{"compound": "B impurity in a Σ5(001) twist boundary of FCC Rh", "system": "1.38 solute atoms per nm²", "method": "r²SCAN", "remark": "this method missed its lab check", "minimum segregation energy over all sites, relative to the most stable bulk Rh site (negative if bound) [eV]": -0.96}